We ran r2SCAN+D3(BJ) on a two-dimensional crystal of V2Pt3S3Se7 (space group Cm) (2-layer slab) and found that its cleavage energy is 0.46 J m-2.

We ran r2SCAN on Mo substituting for Fe in CuFeSb (space group R-3m) (1 in 8) and found that its electronic density of states near the Fermi level (within about 0.4 eV) is 0.562 states/eV per atom, its electron spin polarization in an energy window around EF is -34.00 %, its net spin magnetic moment per cell is 16.59 Bohr magnetons and its maximum local spin moment is 2.520 Bohr magnetons.

When the (110) face of Sc3PdO (space group Cmcm) (9.5 Å slab) is calculated with SevenNet-l3i5 (machine-learned potential), the E_surf is 0.68 J m-2.

When a Cs-for-Ba substitution (Cs_Ba) in Ba2AuAg3Sn4 (space group C222) (1 of 6 replaced) is calculated with PBEsol, the electronic density of states near the Fermi level (within about 0.4 eV) is 0.484 states/eV per atom.

We ran r2SCAN on Ga3Bi (space group P6_3/mmc) (remark: doubtful: it relaxed to a cell whose proportions differ from the given one's by over 8%; without LO-TO splitting) and found that its highest optical phonon frequency at Γ is 166 cm^-1.

When Cs2TlSb (space group P2_1/m) is calculated with HSE06, the lattice constant a is 7.871 angstrom, the b is 4.802 angstrom, the unit-cell edge length c is 11.26 angstrom, the ρ is 4.861 g/cm^3, the nearest-neighbor distance averaged over all atoms is 3.459 angstrom and the angle between the a and c axes of the conventional cell is 108.2 degrees.

We ran HSE12s on the (001) face of Ti2ZnO (space group Cmcm) (10.3 Å slab) and found that its electronic density of states near the Fermi level (within about 0.2 eV) is 0.457 states/eV per atom.

When the (100) face of AlBiO4 (space group Cmmm) (6.5 Å slab) is calculated with PBEsol, the E_vac − E_VBM is 7.25 eV.

When BaRh2P2 (space group I4/mmm) is calculated with SCAN, the electronic density of states near the Fermi level (within about 0.4 eV) is 0.637 states/eV per atom.

We ran PBEsol on the (110) face of TaNbW2 (space group Fm-3m) (11.3 Å slab) and found that its vacuum work function is 4.75 eV.

We ran HSE06 on the (100) face of paramontroseite vanadium(IV) oxide (space group Pnma) (9.3 Å slab) (remark: doubtful) and found that its calculated band gap is 0.28 eV. Measurements on bulk VO2 (P21/c) find a band gap of 0.6 eV.

We ran r2SCAN on a Sb-for-Co substitution (Sb_Co) in CaF2-type cobalt disilicide (1 of 8 replaced) (remark: doubtful) and found that its substitutional energy is 4.26 eV.

When a neutral Sr vacancy (8-fold site) in Sr3Cr2O8 (space group C2) (26-atom cell, from the pure elements) is calculated with PBEsol, the formation enthalpy is 5.05 eV.

When a neutral B vacancy in LaIr4B4 (space group P42/n) (36-atom cell) is calculated with HSE06, the electronic density of states near the Fermi level (within about 0.4 eV) is 0.292 states/eV per atom.

When the (001) face of HfPo (space group Fm-3m) (8.9 Å slab) is calculated with PBEsol+SOC (remark: doubtful), the electronic density of states near the Fermi level (within about 0.2 eV) is 1.499 states/eV per atom.

When Rh3Ni7 (space group C2/m) is calculated with MACE-MPA-0 (machine-learned potential), the shear modulus (VRH average) is 94.44 GPa, the aggregate Young's modulus Y (VRH) is 246.9 GPa, the Poisson's ratio (Hill) is 0.307, the aggregate compressional wave velocity VP is 5.853 km s⁻¹, the polycrystalline shear wave velocity is 3.088 km s⁻¹ and the Debye temperature from elastic constants is 448.2 K.

When Ga substituting for In in HfRuRhIn (space group F-43m) (1 in 8) is calculated with r2SCAN, the lattice constant a is 6.395 angstrom, the mean dopant–neighbour distance over the 8 closest atoms is 2.719 angstrom and the lattice volume change on a per-atom basis is -1.013 %.

When a neutral P interstitial in In2GaAlP4 (space group Pm) (32-atom cell, from the pure elements) is calculated with MACE-MPA-0+D3(BJ) (machine-learned potential), the formation enthalpy is 2.35 eV.

We ran HISS on the (100) face of Cs2TlVSe4 (space group I-42m) (12.7 Å slab) and found that its conduction band minimum below the vacuum level is 3.26 eV.

We ran r2SCAN on Sc4RuCo (space group I422) and found that its electronic density of states near the Fermi level (within about 0.2 eV) is 0.925 states/eV per atom.

We ran r2SCAN+D4+SOC on the (11-20) surface of CsKZn2As2 (space group P-3m1) (4.2 Å film) (remark: doubtful: it includes the strain energy of another functional's geometry) and found that its E_surf is 0.43 J m-2.

We ran r2SCAN on the (10-10) face of Mg4Rh2PtAu (space group R-3m) (3.8 Å slab) and found that its vacuum work function is 3.76 eV.

We ran PBEsol on the (100) face of LaZr2Ga2 (space group I4/mmm) (4.3 Å slab) and found that its vacuum work function is 3.41 eV.

When ZrVB4 (space group P6/mmm) is calculated with PBEsol, the reflectivity R(λ = 589 nm) is 48.11 %, the index of refraction at 589 nm is 2.644, the index of refraction at 193 nm is 2.267 and the absorption index k at 193 nm is 1.576.

We ran rMS-RPBEl on Zr5FePt2 (space group Pbam) and found that its electronic density of states near the Fermi level (within about 0.4 eV) is 0.895 states/eV per atom.

We ran HSE06 on Au2GaSn2 (space group Cmc21) and found that its calculated band gap is 0.00 eV.

We ran r2SCAN on the (0001) face of Mg4PdZn2 (space group R-3m) (14.4 Å slab) and found that its nearest-neighbor distance averaged over all atoms is 2.706 angstrom, its z_max − z_min of the slab's atomic positions is 12.59 angstrom and its shortest interatomic distance is 2.674 angstrom.

When a Co-for-Pt substitution (Co_Pt) in Zr2Pt2AlBi (space group Fdd2) (1 of 8 replaced) is calculated with MACE-MPA-0 (machine-learned potential), the substitutional energy is 1.40 eV.

When the (11-20) face of BaZn2Al (space group R3m) (4.3 Å slab) is calculated with vdW-DF-cx, the calculated band gap is 0.00 eV.

When the (001) face of YZr2N3 (space group I4/mmm) (7.0 Å slab) is calculated with PBEsol, the electronic density of states near the Fermi level (within about 0.2 eV) is 0.230 states/eV per atom.

When a neutral Sn antisite on the Ge site (Sn_Ge) in GeSi2C2Sn (space group P1) (24-atom supercell) is calculated with TASK, the calculated gap between the highest occupied and lowest unoccupied levels is 0.000 eV.

When TaPt (space group Pmma) is calculated with EAM (force field), the lowest zone-centre optic mode frequency (negative when imaginary) is -69.54 cm^-1.